With r2SCAN+rVV10 with HSE06 band edges, we obtain for cubic YIr₂(111) deposited on cubic RuTe₂(111) (remark: this method failed a lab check: a barrier's change between two metals on one substrate) an n-type barrier height of -0.24 eV and a p-type barrier height of 0.94 eV.
With r2SCAN+rVV10 with HSE06 band edges, we obtain for ML SnS₂ contacted by ZrN(100) (remark: the sheet didn't stay whole; this method failed a lab check: a barrier's change between two contacts, against spectra) an n-type barrier height of 0.151 eV and a p-type barrier height of 2.312 eV.